DFT results

The reaction O-Ta(OEt)4* + H2O → O-Ta(OH)(OEt)3* + EtOH (co-reactant's ligand exchange; following O-H* + Ta(OEt)5 → O-Ta(OEt)4* + EtOH; the grafted Ta is bonded to one O and one OH of the surface) on α-cristobalite SiO2(101) with a single-silanol density of 4.9 nm⁻² (1.63 nm² cell) was studied in r2SCAN+rVV10 (remark: charges from the smooth valence density), where its q_Bader(reacting Ta) at the TS equals 2.97 e.